InGaZnO4 (amorphous, quench rate = 3 K/ps), O atom (bonded to 2 Ga and 1 Zn at 1.89 to 2.02 Å), quenched sample no. 3, free of defects by LAK on r2SCAN geometries (remark: such values missed their lab check; a learned potential made the glass) => ¹⁷O quadrupolar coupling constant C_Q -1.69 MHz